DFT results

rocksalt yttrium monoselenide, neutral H interstitial defect (H$_\text{i}$), 32-atom cell, Se-rich / LDA (remark: doubtful: it includes the strain energy of another functional's geometry) / ΔE$_f$: -0.29 eV
ZrPd6Zn (P4/mmm), neutral Pd vacancy (site 2 of 2), 32-atom cell, from the pure elements / optB88-vdW (remark: doubtful: it includes the strain energy of another functional's geometry) / ΔE$_f$: 1.50 eV